Within rev-vdW-DF2, HCO adsorbed on ethylbenzene-precovered Mo(110) (1.7 PhEt/nm²) (1.75 nm² cell, PhEt: ethylbenzene) (remark: this method missed its lab check on clean surfaces; the search may have missed a lower arrangement of the layer; the clean surface's cell may differ in width) is found to have a ΔΔE_ads vs. clean surface (positive = weaker binding) of -0.01 eV.
HCOOH adsorbed on Ru(0001) precovered with 1.9 (EtCp) per nm² (1.59 nm² cell) was studied in RPBE//rev-vdW-DF2 (remark: the same calculation in rev-vdW-DF2 missed its lab check on clean surfaces; the clean surface's cell may differ in width), where its ΔΔE_ads vs. clean surface (positive = weaker binding) equals 0.28 eV.
Within rev-vdW-DF2, Rh(acac)2 on Rh(111) with 23.5 preadsorbed B atoms per nm² (1.57 nm² cell, acac: acetylacetonate) (remark: this method missed its lab check on clean surfaces; the surface itself rearranges; the layer rearranges into a higher form than its reference, and a lower one may exist; the layer has a lower arrangement that the search missed; the search may have missed a lower arrangement of the layer; it binds differently on the clean surface) is found to have a ΔΔE_ads vs. clean surface (positive = weaker binding) of -1.62 eV.
Within optB88-vdW//rev-vdW-DF2, Al(CH3)2Cl adsorbed on the N-precovered Al-terminated θ-CuAl2(001) surface (10.9 N atoms/nm²) (1.46 nm² cell) (remark: the same calculation in rev-vdW-DF2 missed its lab check on clean surfaces; the surface itself rearranges; may include a further rebuilding of the surface; it binds differently on the clean surface) is found to have a ΔΔE_ads vs. clean surface (positive = weaker binding) of -0.94 eV.
Within r2SCAN+rVV10//rev-vdW-DF2, the SiHCl2 adsorbate on a tetragonal MoSi2(112) slab with Si termination and a pre-existing O adlayer of 12.1 atoms nm⁻² (1.24 nm² cell) (remark: the same calculation in rev-vdW-DF2 missed its lab check on clean surfaces; the surface itself rearranges; an adsorbed state may be short-lived; the layer has a lower arrangement that the search missed; may include a further rebuilding of the surface) is found to have a ΔΔE_ads vs. clean surface (positive = weaker binding) of 0.76 eV.
RuF3 adsorbed on I-precovered (4.7 nm⁻²) Al-terminated RuAl(100) (1.07 nm² cell) was studied in RPBE//rev-vdW-DF2 (remark: the same calculation in rev-vdW-DF2 missed its lab check on clean surfaces; an adsorbed state may be short-lived), where its ΔΔE_ads vs. clean surface (positive = weaker binding) equals 0.65 eV.
H2 adsorbed on Ir(111) precovered with 1.2 (EtCp) per nm² (1.61 nm² cell) was studied in rev-vdW-DF2 (remark: this method missed its lab check on clean surfaces; the clean surface's cell may differ in width), where its ΔΔE_ads vs. clean surface (positive = weaker binding) equals -0.04 eV.
Within rev-vdW-DF2, SiH3 adsorbed on Ni/Si-terminated NiSi(111) precovered with 1.9 acac per nm² (1.54 nm² cell, acac: acetylacetonate) (remark: this method missed its lab check on clean surfaces; the clean surface's cell may differ in width) is found to have a ΔΔE_ads vs. clean surface (positive = weaker binding) of 0.12 eV.